Calculated properties

Compound	System	Method	Remark	Lower end of the band's harmonic frequency range [cm^-1]	ω_harm (highest mode of the band) [cm^-1]
hydroxylated (-111) surface of monoclinic HfO2 with 2.3 terminal OH/nm² and 2.3 bridging OH/nm²	band of the skeletal bend at C bonded to three C and Ru (2 modes per cell) at the reacting site after the step O-H* + Ru(EtCp)(dmpd) → O-Ru(EtCp)* + Hdmpd (dmpd = 2,4-dimethylpentadienyl), in-plane cell area of 1.3 nm²	r²SCAN+rVV10	such values missed their lab check in r2SCAN+rVV10; the product may have lower forms	605	628
α-cristobalite SiO2(101) surface with 4.9 single silanol groups per nm²	band of the symmetric C-H stretch of CH3 bonded to N (6 modes per cell) at the reacting site before the step O-Mo(NMe2)3* → O-MoH(NMe2)2* + MeN=CH2 (earlier: Mo(NMe2)4 binds at O-H and loses NMe2 as HNMe2), in-plane cell area of 1.6 nm²	r²SCAN+rVV10	such values missed their lab check in r2SCAN+rVV10	2950	2968
(10-10) face of AlN whose topmost Al atoms each carry one NH2 and whose topmost N atoms each carry one H	band of the Al-N stretch of NH2 bonded to Al (2 modes per cell) at the reacting site after the step N-H* + Hf(NMe2)4 → N-Hf(NMe2)3* + HNMe2, in-plane cell area of 0.9 nm²	r²SCAN+rVV10	noisy force constants; the product may have lower forms	718	743
otherwise H-covered Si(110)	band of the bend of SiH bonded to three Si (2 modes per cell) beside the reacting site before the step Si2H6(g) → SiH3* + SiH3* (at two bonded surface atoms (bare Si and bare Ge)), 1.3 nm² cell	r²SCAN+rVV10	-	623	632
a-Si3N4 surface model with NH2 and NH terminations (areal densities of 4.3 and 4.3 nm⁻², respectively)	band of the antisymmetric C-H stretch of CH3 bonded to N (the highest in wavenumber of 3 such; 2 modes per cell) at the reacting site after the step N-H* + Hf(NMe2)4 → N-Hf(NMe2)3* + HNMe2, in-plane cell area of 1.2 nm²	r²SCAN+rVV10	such values missed their lab check in r2SCAN+rVV10; one small patch, and a learned potential made the glass; the product may have lower forms	3116	3133
Al(111) with no preadsorbed species	band of the antisymmetric C-H stretch of CH3 bonded to N (the higher in wavenumber of 2 such; 10 modes per cell) at the reacting site after the step Hf(NMe2)4 → Hf(NMe2)3* + NMe2*, in-plane cell area of 1.1 nm²	r²SCAN+rVV10	such values missed their lab check in r2SCAN+rVV10; the product may have lower forms	2992	3090
SH/H-terminated Ge(100)-(2×1) (one of each per dimer, all SH on the same side of the dimer row)	band of the rock of CH3 bonded to Si (mixed with the antisymmetric Si-C stretch of CH3 bonded to Si; the 3rd highest in wavenumber of 3 such; 3 modes per cell) at the reacting site after the step S-H* + SiMe3(NMe2) → S-SiMe3* + HNMe2, in-plane cell area of 1.3 nm²	r²SCAN+rVV10	the product may have lower forms	681	696